Calculated properties

compound & space group & theory & density [g/cm³] & energy above competing phases [meV/atom] & cohesive energy [eV/atom] \\
\hline
KAsF$_{6}$ & #166 & r²SCAN & 3.37 & -242 & 3.77 \\